First-principles data

Crystal  System  Method  Remark  Result
an As dangling bond (backed by two Ga and one In) with added OH near the interface of Al2O3 on In0.5Ga0.5As(110)  1.0 Å into the In0.5Ga0.5As from interface 2, the lower (110) face of In0.5Ga0.5As against Al2O3  HSE06  one site in one model; the passivant also bonds to other atoms  net spin moment, q = 0 0.00 μ_B
Ga dangling bond (backed by three N) with added NH2 near the interface of HfO2 on GaN(0001)  0.7 Å into the GaN from interface 1, the Ga face, (0001), of GaN against HfO2  HSE06  one site in one model; its depth differs with its charge  net spin moment, q = +1 1 μ_B; Hirshfeld spin moment of the N atom carrying the most spin, charge state +1 0.71 μ_B
near-interface V_Ge for HfO<sub>2</sub>/SiO<sub>2</sub> on Si<sub>0.75</sub>Ge<sub>0.25</sub>(001) with the in-plane lattice constant of Si  4.5 Å into the Si0.75Ge0.25 from interface 4, the lower (001) face of Si0.75Ge0.25 against SiO2, at a site bonded to 1 Ge + 3 Si  HSE06  one site in one model  net spin moment, q = -1 1 μ_B; smallest Si-Si interatomic distance across the vacant site (charge state -1) 3.00 Å; Hirshfeld spin moment of the Si atom carrying the most spin, charge state -1 0.23 μ_B
O interstitial near the Al<sub>2</sub>SiO<sub>5</sub>/GaN(0001) interface  0.4 Å into the amorphous Al2SiO5 from interface 2, the N face, (000-1), of GaN against Al2SiO5, bonded to 1 H + 1 N at charge 0, bonded to 2 Al at charge -2  HSE06  one site in one model; the defect moves or rebonds away from this site  net spin moment, q = -1 1 μ_B; d(O–H), shortest bond of the O atom, q = -1 0.959 Å; IAO partial charge on O (charge state -1) -0.79 e; Hirshfeld spin moment of the N atom carrying the most spin, charge state -1 0.76 μ_B
Ga on Si's site near the interface of amorphous SiO2 on amorphous InGaZnO4 (model 2)  2.8 Å into the amorphous SiO2 from interface 1, at a site bonded to 4 O  HSE06  one site in one model  net spin moment, q = 0 1 μ_B; d(Ga–O), shortest bond of the Ga atom, q = 0 1.769 Å; IAO partial charge on Ga (charge state 0) 1.23 e; Hirshfeld spin moment of the O atom carrying the most spin, charge state 0 0.61 μ_B
C vacancy with added 2 H near the interface of SiO2 on the polar faces of 4H-SiC  3.8 Å into the 4H-SiC from interface 1, the Si face, (0001), of 4H-SiC against SiO2  HSE06  one site in one model  net spin moment, q = 0 0.00 μ_B
interstitial oxygen near the interface between amorphous Al<sub>2</sub>O<sub>3</sub> and the underlying amorphous In<sub>3</sub>GaZn<sub>2</sub>O<sub>8</sub>  2.5 Å into the amorphous In3GaZn2O8 from interface 2, bonded to 1 Ga + 2 In + 1 Zn at charge +1, bonded to 3 In + 1 Zn at charge -2  HSE06  one site in one model; the defect moves or rebonds away from this site  net spin moment, q = +1 1 μ_B; d(O–Zn), shortest bond of the O atom, q = +1 1.960 Å; IAO partial charge on O (charge state +1) -0.94 e; Hirshfeld spin moment of the O atom carrying the most spin, charge state +1 0.49 μ_B
Si on Hf's site near the interface of amorphous HfO2 on amorphous InGaZn4O7  2.5 Å into the amorphous HfO2 from interface 1, at a site bonded to 7 O  HSE06  one site in one model  net spin moment, q = +2 0.00 μ_B; d(Si–O), shortest bond of the Si atom, q = +2 1.613 Å; IAO partial charge on Si (charge state +2) 1.69 e
Ti on Si's site near the interface of SiO2 on Si0.75Ge0.25(001) strained to Si  1.3 Å into the amorphous SiO2 from interface 1, at a site bonded to 4 O  HSE06  one site in one model  net spin moment, q = 0 0.00 μ_B; d(Ti–O), shortest bond of the Ti atom, q = 0 1.774 Å; IAO partial charge on Ti (charge state 0) 1.57 e
interstitial O near the interface of Al2O3 on Al0.25Ga0.75N(0001)  0.5 Å into the Al0.25Ga0.75N from interface 1, the Ga face, (0001), of Al0.25Ga0.75N against Al2O3, bonded to 1 Al + 3 Ga at charge +2, bonded to 1 Al + 2 Ga at charge -2  HSE06  one site in one model; its depth differs with its charge  net spin moment, q = -1 1 μ_B; d(O–Ga), shortest bond of the O atom, q = -1 1.800 Å; IAO partial charge on O (charge state -1) -0.77 e; Hirshfeld spin moment of the N atom carrying the most spin, charge state -1 0.69 μ_B
V_O–NH complex near the m-HfO<sub>2</sub>(001)/a-SiO<sub>2</sub> interface  0.2 Å into the monoclinic HfO2 from interface 1  HSE06  one site in one model  net spin moment, q = 0 0.00 μ_B
Si on Ga's site with added H near the interface of Al2O3 on GaN(0001)  3.5 Å into the GaN from interface 1, the Ga face, (0001), of GaN against Al2O3  HSE06  one site in one model; the passivant doesn't stay bonded at the defect  net spin moment, q = +1 1 μ_B; Hirshfeld spin moment of the Ga atom carrying the most spin, charge state +1 0.30 μ_B
regular Ge-Ge bond with added H and OH near the interface of GeO2 on Ge(001)  1.1 Å into the Ge from interface 1  HSE06  one site in one model  net spin moment, q = 0 0.00 μ_B
N on Si's site with added H near the interface of SiO2 on Si(001) (model 2)  8.3 Å into the Si from interface 1  HSE06  one site in one model; the passivant doesn't stay bonded at the defect  net spin moment, q = 0 0.00 μ_B
a Si dangling bond (backed by two N and one O) with P in place of the Si near the interface of Si2N2O on Si(001)  3.4 Å into the amorphous Si2N2O from interface 2  HSE06  one site in one model  net spin moment, q = 0 0.00 μ_B; d(P–O), shortest bond of the P atom, q = 0 1.657 Å; IAO partial charge on P (charge state 0) 1.11 e
interstitial C near the interface of HfO2/SiO2 on Si(001) (model 2)  0.1 Å into the amorphous SiO2 from interface 3, the second interface of SiO2 with HfO2, bonded to 2 O + 1 Si at charge +2, bonded to 1 Hf + 1 O + 1 Si at charge -1  HSE06  one site in one model  net spin moment, q = -1 1 μ_B; d(C–O), shortest bond of the C atom, q = -1 1.356 Å; IAO partial charge on C (charge state -1) -0.49 e; Hirshfeld spin moment of the C atom carrying the most spin, charge state -1 0.53 μ_B
C on Si's site near the interface of Al2O3 on 4H-SiC(0001)  4.2 Å into the 4H-SiC from interface 1, the Si face, (0001), of 4H-SiC against Al2O3, at a site bonded to 4 C  HSE06  one site in one model  net spin moment, q = 0 0.00 μ_B; d<sub>min</sub> of the C atom (bond to C, q = 0) 1.666 Å; IAO partial charge on C (charge state 0) -0.76 e
interstitial carbon near the interface between amorphous Al<sub>2</sub>O<sub>3</sub> and the underlying amorphous InGaZn<sub>4</sub>O<sub>7</sub>  2.0 Å into the amorphous Al2O3 from interface 2, bonded to 1 Al + 2 O at charge +2, bonded to 2 Al + 1 O at charge 0  HSE06  one site in one model  net spin moment, q = 0 0.00 μ_B; d(C–O), shortest bond of the C atom, q = 0 1.309 Å; IAO partial charge on C (charge state 0) -0.23 e
N_3≡As configuration, As substituting for the dangling-bond Si, near the interface of Si<sub>3</sub>N<sub>4</sub> on the polar Al<sub>0.25</sub>Ga<sub>0.75</sub>N faces  5.1 Å into the amorphous Si3N4 from interface 2, the N face, (000-1), of Al0.25Ga0.75N against Si3N4  HSE06  one site in one model  net spin moment, q = -2 0.00 μ_B; d(As–N), shortest bond of the As atom, q = -2 1.888 Å; IAO partial charge on As (charge state -2) 0.35 e
near-interface hydrogen interstitial in a-Al<sub>2</sub>O<sub>3</sub>/bixbyite-In<sub>2</sub>O<sub>3</sub>(001)  0.6 Å into the amorphous Al2O3 from interface 2, bonded to 1 O at charge +1, bonded to 2 Al at charge -1  HSE06  one site in one model  net spin moment, q = +1 0.00 μ_B; d(H–O), shortest bond of the H atom, q = +1 0.968 Å; IAO partial charge on H (charge state +1) 0.40 e
N-on-O substitutional defect near the amorphous Al<sub>2</sub>O<sub>3</sub>/amorphous InGa<sub>3</sub>Zn<sub>2</sub>O<sub>8</sub> heterointerface  0.7 Å into the amorphous Al2O3 from interface 1, at a site bonded to 3 Al  HSE06  one site in one model; its depth differs with its charge  net spin moment, q = +3 0.00 μ_B; d(N–O), shortest bond of the N atom, q = +3 1.219 Å; IAO partial charge on N (charge state +3) -0.10 e
S on O's site near the interface of amorphous HfO2 on monolayer MoS2  1.4 Å into the amorphous HfO2 from interface 2, at a site bonded to 3 Hf  HSE06+D3(BJ)  one site in one model  net spin moment, q = 0 0.00 μ_B; d(S–Hf), shortest bond of the S atom, q = 0 2.588 Å; IAO partial charge on S (charge state 0) -0.69 e
As-vacancy defect near the interface of pseudomorphically strained In<sub>0.5</sub>Ga<sub>0.5</sub>P on GaAs(001)  2.1 Å into the GaAs from interface 1, at a site bonded to 4 Ga  HSE06  one site in one model  net spin moment, q = +1 0.00 μ_B; smallest Ga-Ga interatomic distance across the vacant site (charge state +1) 2.98 Å
Si vacancy near the Al<sub>2</sub>O<sub>3</sub>/Si(001) interface  4.6 Å into the Si from interface 2, the lower (001) face of Si against Al2O3, at a site bonded to 4 Si  HSE06  one site in one model  net spin moment, q = -2 0.00 μ_B; smallest Si-Si interatomic distance across the vacant site (charge state -2) 2.59 Å
Se on S's site in free-standing monolayer GeS (puckered)  -  HSE06  such sites, shapes and spins missed their lab check  net spin polarization N_↑ − N_↓ in the 0 charge state 0.0 μ_B; shortest Se–Ge bond length, charge state 0 2.54 Å; net Bader charge of Se in the 0 charge state -0.73 e; net spin polarization N_↑ − N_↓ in the -1 charge state 1 μ_B; shortest Se–Ge bond length, charge state -1 2.49 Å; net Bader charge of Se in the -1 charge state -0.75 e
Si vacancy near the Si<sub>4</sub>O<sub>5</sub>N<sub>2</sub>/Si(001) interface  5.1 Å into the Si from interface 1, at a site bonded to 4 Si  HSE06  one site in one model  net spin moment, q = -1 1 μ_B; smallest Si-Si interatomic distance across the vacant site (charge state -1) 2.56 Å; Hirshfeld spin moment of the Si atom carrying the most spin, charge state -1 0.22 μ_B
an N dangling bond (backed by three Ga) with Se in place of the N near the interface of Si3N4 on the polar faces of GaN  1.0 Å into the GaN from interface 2, the N face, (000-1), of GaN against Si3N4  HSE06  one site in one model  net spin moment, q = +1 1 μ_B; d(Se–Ga), shortest bond of the Se atom, q = +1 2.316 Å; IAO partial charge on Se (charge state +1) 0.02 e; Hirshfeld spin moment of the N atom carrying the most spin, charge state +1 0.55 μ_B
B on Si's site with added H near the interface of HfO2 on Si(001)  0.0 Å into the amorphous HfO2 from interface 1, the upper (001) face of Si against HfO2  HSE06  one site in one model  net spin moment, q = -2 0.00 μ_B